{"compound": "Ti4VOs2Cu", "space_group": "No. 123", "method": "DFT (r2SCAN)", "density [g/cm³]": 9.67, "cohesive energy [eV/atom]": 5.90, "states at Fermi level [per eV per atom]": 0.63}
{"compound": "Sr2PbZrO5", "space_group": "No. 46", "method": "DFT (r2SCAN)", "density [g/cm³]": 6.13, "cohesive energy [eV/atom]": 5.80}
{"compound": "Li2CdGeO4", "space_group": "No. 31", "method": "DFT (PBE)", "density [g/cm³]": 4.50, "energy above competing phases [meV/atom]": -36, "cohesive energy [eV/atom]": 4.29}
{"compound": "Ag2RuTaO6", "space_group": "No. 14", "method": "DFT (r2SCAN)", "density [g/cm³]": 8.50, "cohesive energy [eV/atom]": 5.18, "states at Fermi level [per eV per atom]": 0.076}
{"compound": "B2SeS", "space_group": "No. 160", "method": "r2SCAN+rVV10", "density [g/cm³]": 3.68, "energy above competing phases [meV/atom]": 38, "cohesive energy [eV/atom]": 4.90}
{"compound": "LiMgInPb3", "space_group": "No. 5", "method": "DFT (r2SCAN)", "density [g/cm³]": 8.04, "cohesive energy [eV/atom]": 2.46, "states at Fermi level [per eV per atom]": 0.31}
{"compound": "KZn2PS", "space_group": "No. 107", "method": "DFT (r2SCAN)", "density [g/cm³]": 3.56, "energy above competing phases [meV/atom]": 10}
{"compound": "LuMgPt2", "space_group": "Fm-3m", "method": "DFT (r2SCAN)", "density [g/cm³]": 13.67, "energy above competing phases [meV/atom]": 32, "cohesive energy [eV/atom]": 5.46, "states at Fermi level [per eV per atom]": 0.45}
{"compound": "CALGO (CaGdAlO4)", "space_group": "No. 107", "method": "DFT (PBE)", "density [g/cm³]": 5.87, "energy above competing phases [meV/atom]": 28, "cohesive energy [eV/atom]": 6.23}
{"compound": "Bi2InS4Cl", "space_group": "No. 12", "method": "r2SCAN+rVV10", "density [g/cm³]": 6.22, "energy above competing phases [meV/atom]": -18, "cohesive energy [eV/atom]": 3.37}
{"compound": "CaGeIrO5", "space_group": "No. 15", "method": "DFT (r2SCAN)", "density [g/cm³]": 6.59, "energy above competing phases [meV/atom]": 50, "cohesive energy [eV/atom]": 5.30}
{"compound": "BaTa2O6", "space_group": "P63/mcm", "measured": "BaTa2O6 (hexagonal, P6/mmm): density = 7.65 g/cm³ (experimental density)", "method": "DFT (PBE)", "density [g/cm³]": 6.87, "energy above competing phases [meV/atom]": -56, "cohesive energy [eV/atom]": 7.12}
{"compound": "CsFeSe2", "space_group": "No. 122", "method": "r2SCAN+rVV10", "density [g/cm³]": 4.56, "energy above competing phases [meV/atom]": 96, "cohesive energy [eV/atom]": 3.66}
{"compound": "Ga2SnSi2Te3", "space_group": "No. 160", "method": "r2SCAN+rVV10", "density [g/cm³]": 4.98, "energy above competing phases [meV/atom]": 52, "cohesive energy [eV/atom]": 3.56}
{"compound": "Pa2Al", "space_group": "No. 166", "method": "optB86b-vdW", "density [g/cm³]": 11.96, "energy above competing phases [meV/atom]": 146, "states at Fermi level [per eV per atom]": 1.56}
{"compound": "potassium cyanide (KCN)", "space_group": "No. 44", "measured": "KCN (cubic, Fm-3m): density = 1.52 g/cm³", "method": "DFT (r2SCAN)", "density [g/cm³]": 1.59, "cohesive energy [eV/atom]": 4.79}
{"compound": "NaMnCrCl6", "space_group": "R3", "method": "DFT (PBE)", "density [g/cm³]": 2.52, "energy above competing phases [meV/atom]": 21, "cohesive energy [eV/atom]": 3.26}
{"compound": "ScMnFeGe", "space_group": "No. 216", "method": "DFT (r2SCAN)", "density [g/cm³]": 6.51, "energy above competing phases [meV/atom]": 384, "cohesive energy [eV/atom]": 4.08, "states at Fermi level [per eV per atom]": 0.61}
{"compound": "MnPa2O6", "space_group": "No. 15", "method": "PBE+U", "density [g/cm³]": 8.80}
{"compound": "Ca2Pt9B6", "space_group": "No. 191", "method": "DFT (r2SCAN)", "density [g/cm³]": 12.37, "energy above competing phases [meV/atom]": 83, "cohesive energy [eV/atom]": 5.91, "states at Fermi level [per eV per atom]": 0.23}
{"compound": "AgInS2", "space_group": "I-4m2", "measured": "AgInS2 (chalcopyrite, I-42d): density = 5 g/cm³ (low-temperature form)", "method": "DFT (PBE)", "density [g/cm³]": 2.77, "energy above competing phases [meV/atom]": 99, "cohesive energy [eV/atom]": 3.08}
{"compound": "LaCu3Al4O12", "space_group": "Im-3", "method": "DFT (r2SCAN)", "density [g/cm³]": 5.65, "cohesive energy [eV/atom]": 5.57}
{"compound": "Zr2As", "space_group": "No. 12", "method": "DFT (r2SCAN)", "density [g/cm³]": 6.98, "energy above competing phases [meV/atom]": 116, "cohesive energy [eV/atom]": 5.68, "states at Fermi level [per eV per atom]": 0.54}
{"compound": "BaAgBi", "space_group": "P63/mmc", "method": "DFT (r2SCAN)", "density [g/cm³]": 7.50, "energy above competing phases [meV/atom]": -69, "cohesive energy [eV/atom]": 3.19, "states at Fermi level [per eV per atom]": 0.004}